crystal & symmetry & functional & result \\
\hline
NaAcF₄ & P4/mmm & r²SCAN & actinium 6d occupation number per atom 0.8; Ac 6d-band center vs. VBM (occupied states) -1.68 eV; actinium 5f occupation number per atom 0.4; Ac 5f-band center vs. VBM (occupied states) -1.07 eV; fluorine 2p occupation number per atom 5.6; F 2p-band center vs. VBM (occupied states) -0.98 eV \\
Mg2Cu2Al3 & C2/m & r²SCAN & bulk modulus B 84 GPa \\
K₂Zn(SO₄)₂ & P2₁/c & r²SCAN & theoretical VBM–CBM gap 5.43 eV \\
1T-Gd₂CBr₂ & - & r2SCAN+rVV10 & in-plane (ab) electron effective mass 0.26 m₀; conduction-band effective mass along c 2.4 m₀ \\
Co₆RhIr & P6̄m2 & r²SCAN & DOS at the Fermi level (SOC included) 0.74 per eV per atom; E_coh (SOC) 4.92 eV per atom \\
TbNiGe & Pnma & r²SCAN & real part of the dielectric function at 633 nm 2.9; optical dielectric constant (imaginary part, 633 nm) 15 \\
VFeRuZn & F4̄3m & r²SCAN & abs. cross section per particle volume (small sphere in water, 400–700 nm) 9.3 μm²/μm³; abs. cross section per particle volume (small sphere in water, 700–1350 nm) 3.0 μm²/μm³ \\
In7Cr9S24 & Cm & r²SCAN & conduction-band density-of-states effective mass 0.70 m₀; N_c at room temperature 1.5e+19 cm⁻³; energy of the next same-spin conduction band above the lowest conduction band 0.31 eV; m_h* 3.2 m₀; density of states effective mass of holes 2.9 m₀; 300 K effective density of valence-band states N_V 1.2e+20 cm⁻³ \\